Calculated properties

crystal & space group & theory & remark & net moment [μB per atom] & measured \\
\hline
Be₂Fe(PO₄)₂ & C2, no. 5 & r²SCAN+U & the magnetic order is undecided & 0.3 & - \\
GdZr₄C₅ & P4/nmm, no. 129 & r²SCAN & the magnetic order is undecided & 0.7 & - \\
NaSbBr6 & P42/m & r²SCAN+rVV10 & - & 0.0 & - \\
Na2MgSi & P63/mmc & r²SCAN & - & 0.0 & - \\
cubic RbGeBr₃ & - & r²SCAN+rVV10 & - & 0.0 & - \\
W₅Os₃B₂C₅ & R3m, no. 160 & r²SCAN & - & 0.0 & - \\
Ti₄CuP₃ & P3̄1m, no. 162 & PBEsol & - & 0.0 & - \\
NaPrMn₂O₆ & Cmmm, no. 65 & r²SCAN & 4f moments left out & 0.0 & - \\
HfNCl & R-3m & r²SCAN+rVV10 & - & 0.0 & - \\
LiTa₂O₄(AsO₄) & P1, no. 1 & r²SCAN & - & 0.0 & - \\
CsCuCl₂ & I4/mcm, no. 140 & r²SCAN+rVV10 & - & 0.0 & - \\
AgMoF₈ & I4̄m2, no. 119 & r²SCAN+U & - & 0.0 & - \\
GaNbO₄ & Cm, no. 8 & r²SCAN+U & - & 0.0 & - \\
Cs₂Cu₄ClF₁₁ & Pnn2, no. 34 & r²SCAN & - & 0.0 & - \\
Cu₃O₄ & P2₁/c, no. 14 & HSE06 & - & 0.1 & - \\
RbTlBr₄ & I4₁/a, no. 88 & r²SCAN+rVV10 & - & 0.0 & - \\
Rb₂KYF₆ & R3̄, no. 148 & r²SCAN & - & 0.0 & - \\
Si₃O₄BrCl₃ & C2, no. 5 & r²SCAN & - & 0.0 & - \\
Li₃CuS₂ & Pn3̄m, no. 224 & r²SCAN+rVV10 & - & 0.0 & - \\
AcCdTl & P6̄2m, no. 189 & PBE & - & 0.0 & - \\
CaKrCl2 & R-3m & r²SCAN+rVV10 & - & 0.0 & - \\
LiMgF₃ & R3̄, no. 148 & r²SCAN & - & 0.0 & - \\
YPd2Si & Pnma & r²SCAN & - & 0.0 & - \\
ThFe₂P₂ & P4/nmm, no. 129 & r²SCAN & the magnetic order is undecided & 0.5 & - \\
K₂LiCu₃S₄ & C222, no. 21 & r²SCAN & - & 0.0 & - \\
Ca3SiO & Pm-3m & PBE & - & 0.0 & - \\
HfNbF₆ & Fm3̄m, no. 225 & r²SCAN & - & 0.0 & - \\
α-Fe2O3 & R-3c & PBE0 & - & 0.0 & saturation moment per atom = 0.002 μB (α (hematite), in a saturating field, along perpendicular to [111], weak ferromagnetic moment of canted antiferromagnet) \\
LiCuFe₂S₄ & Pc, no. 7 & r²SCAN & - & 0.0 & - \\
Na2CuFe2O6 & C2 & r²SCAN & - & 0.0 & - \\
KScS₂ & R3̄m, no. 166 & PBE & - & 0.0 & - \\
ThOsCl & P4/nmm & r²SCAN+rVV10 & - & 0.0 & - \\